{"formula": "K2AtBr5", "sg": "P-1", "xc": "r²SCAN+rVV10", "atomic volume [Å^3/atom]": 37}
{"formula": "SrPdNpO6", "sg": "P-31c", "xc": "r²SCAN", "atomic volume [Å^3/atom]": 15}